With r2SCAN meta-GGA, we obtain for PbHgZn2Te4 in Pmm2 a lattice parameter a of 4.496 Å, a cell parameter along the b axis of 9.128 Å and a c of 6.722 Å.
With vdW-DF2, we obtain for the (100) tetragonal Ag-Cu-Al compound AgCu4Al2 surface in I4/mmm, No. 139 (6.0 Å thick film) (remark: doubtful: it includes the strain energy of another functional's geometry) an E_surf of 1.2 J/m2.